{"compound": "NH2/NH-terminated β-Si3N4(0001) (6.0 NH2 nm⁻², 6.0 NH nm⁻²)", "system": "gain peak (mostly the N-H stretch of weakly hydrogen-bonded NH bonded to two Si) in the infrared difference spectrum (after less before, reacting groups only, field normal to the surface, 20 cm-1 line width) of the step N-H* + SiH3(NiPr2) → N-SiH3* + HNiPr2, 1.5 nm² surface cell", "method": "r2SCAN+rVV10", "remark": "such values missed their lab check in r2SCAN+rVV10; the product may have lower forms", "harmonic vibrational wavenumber ν̃ [1/cm]": 3466}
{"compound": "adlayer of cod on Si-terminated IrSi(011) (axes b < a < c)", "system": "1.57 nm² cell, cod: 1,5-cyclooctadiene", "method": "rev-vdW-DF2", "remark": "not checked against measurements", "ΔE_ads per adsorbate (mean, 0.6 nm^-2, negative = exothermic) [eV]": -1.87, "ΔE_ads per adsorbate (mean, 1.3 nm^-2, negative = exothermic) [eV]": -1.87, "ΔE_ads per adsorbate (mean, 1.9 nm^-2, negative = exothermic) [eV]": -1.81, "ΔE_ads per adsorbate (mean, 2.5 nm^-2, negative = exothermic) [eV]": -1.76, "ΔE_ads per adsorbate (mean, 3.2 nm^-2, negative = exothermic) [eV]": -1.34, "ΔE_ads per adsorbate (mean, 3.8 nm^-2, negative = exothermic) [eV]": -1.05}
{"compound": "the gas-phase dissociative ionization e⁻ + SnCl3 → SnCl2⁺ + Cl + 2 e⁻", "method": "B2GP-PLYP-D3(BJ)//ωB97X-D3(BJ)", "remark": "not checked against measurements", "0 K thermochemical limit for the reaction [eV]": 11.71}
{"compound": "V_O-2H complex in a-InZnO with In:Zn = 1:3", "system": "mean over sites, EF = Ec, versus ½O2 and ½H2", "method": "HISS", "remark": "a learned potential made the glass; not checked against measurements", "formation energy in charge state +2 [eV]": 3.00, "formation energy in charge state 0 [eV]": 3.94}
{"compound": "Co(CO)(NO)* dissociation into Co(NO)* and CO* on the Co/Si-terminated CoSi(100) surface", "method": "harmonic transition-state theory on r2SCAN+rVV10//rev-vdW-DF2", "remark": "the same calculation in rev-vdW-DF2 missed its lab check on barriers; the slab's lower magnetic state isn't used", "log10 of the forward rate constant in s⁻¹ at 200 °C": 8.6, "log10 of the forward rate constant in s⁻¹ at 300 °C": 9.4, "log10 of the forward rate constant in s⁻¹ at 400 °C": 10.0, "lg(k_rev/s⁻¹) at 300 °C, site-normalised, unit coverages": 10.0}
{"compound": "gaseous TaOBr2⁻", "system": "singlet, anion of: dibromooxotantalum", "method": "ωB97M-V//ωB97X-D3(BJ)", "electronic energy of the triplet state with respect to the singlet state [eV]": 0.16}
{"compound": "the reaction SiHBr* → SiBr* + H* on Si-terminated hexagonal MoSi2(10-11)", "method": "optB88-vdW//rev-vdW-DF2", "remark": "not checked against measurements", "reaction energy relative to isolated adsorbed species, without coadsorbate interactions [eV]": -0.37}
{"compound": "an extra Ag atom in amorphous TiN", "system": "relaxed from the largest voids, mean over sites", "method": "RPBE on r2SCAN geometries", "remark": "not checked against measurements; a learned potential made the glass; the glass settled further at some sites", "formation energy in the Ag-rich limit (bulk Ag reference) [eV]": 1.95}
{"compound": "amorphous HfO2 with 6.7 OH per 100 Å² of surface", "system": "reaction O-H* + HfCp(OMe)3 → O-Hf(OMe)3* + CpH (HfCp(OMe)3 = (cyclopentadienyl)trimethoxohafnium), surface cell area 1.19 nm²", "method": "rev-vdW-DF2//r2SCAN+rVV10", "remark": "not checked against measurements; one patch of a glass that a learned potential made", "reaction energy to the adsorbed products, relative to the separated reactants [eV]": -1.72, "overall reaction energy, separated reactants to separated products [eV]": -1.36, "energy of the separated products relative to the separated reactants, with surface annealing [eV]": -1.52, "by-product desorption energy [eV]": 0.36}
{"compound": "wurtzite GaN with 8.33% B on the cation sublattice", "system": "unstressed, one Ga44B4N48 SQS, +P to −P along the lowest unconstrained path located, 48 f.u. switched", "method": "HSE06 on r2SCAN+rVV10 geometries", "remark": "not checked against measurements", "ferroelectric switching barrier [meV per formula unit]": 105.3}
{"compound": "initially bare Ir(111), after adsorbing 5.2 H per nm²", "system": "reaction 1/2 H2(g) → H(surface), 0.76 nm² cell", "method": "RPBE//r2SCAN+rVV10", "remark": "r2SCAN+rVV10 missed its lab check", "ΔEr averaged over coverage from 0 to this value [eV]": -0.35, "incremental reaction energy, averaged from 3.9 per nm² up to this coverage [eV]": -0.24}
{"compound": "polar o-phase (Pca21) Hf0.5Zr0.5O2 containing uncompensated O vacancies at a site concentration of 6.25%", "system": "σ = 0, single SQS configuration, Hf16Zr16O60", "method": "r2SCAN+rVV10", "average transverse effective charge Z*T of Hf [e]": 5.32, "average transverse effective charge Z*T of Zr [e]": 4.92, "average transverse effective charge Z*T of O [e]": -2.73}
{"compound": "Sb atom inserted into amorphous Al2O3", "system": "total cell charge +4, mean over cells of the lowest-energy site", "method": "r2SCAN", "remark": "this method missed its lab check; a learned potential made the glass; charge or spin leaves the guest in some cells; an electronic state is unsure", "d_min(Sb–X), X = any neighbouring atom [Å]": 2.02}
{"compound": "HfZrO4 (hafnium zirconate)", "space_group": "Pc", "system": "H-H pair (H_i–H_i), polar orthorhombic phase, Hf and Zr in alternate (001) planes, charge -2, atom: Zr with 2 H at 1.91 to 1.96 Å and 7 O at 2.09 to 2.75 Å, 1.9 Å from the defect", "method": "PBEsol ΔSCF on r2SCAN geometries", "remark": "such values missed their lab check, which had only other elements", "Zr 3d BE shift vs. pristine crystal [eV]": -0.72}
{"compound": "NiSi", "space_group": "Pnma", "system": "B migration by the interstitial mechanism, in the fastest direction, along [100]", "method": "r2SCAN + harmonic transition-state theory", "remark": "not checked against measurements; a lower path may have been missed; most of the impurity would be trapped at vacancies, so a measured diffusivity would be lower", "base-10 logarithm of the diffusivity D (m²/s) at 100 °C": -18.9, "base-10 logarithm of the diffusivity D (m²/s) at 400 °C": -13.2, "base-10 logarithm of the diffusivity D (m²/s) at 800 °C": -10.5, "effective activation energy of diffusivity, −kB d(ln D)/d(1/T), at 400 °C [eV]": 0.95, "log10 D0 (D0 in m²/s, T = 400 °C)": -6.1}
{"compound": "interstitial O in amorphous Ga-Zn oxide (Ga:Zn = 5:1)", "system": "at a site where it rests at charge 0 as a peroxide ion, with O bonded to Ga at 2.06 Å, Ga at 2.07 Å, and O bonded to Ga at 1.93 Å, Ga at 2.06 Å, Fermi level at the conduction band minimum, against ½O2", "method": "HISS", "remark": "a learned potential made the glass; not checked against measurements, and a related check on crystals missed; one site in one model", "formation energy in charge state 0 [eV]": 0.72, "formation energy in charge state -2 [eV]": -3.46}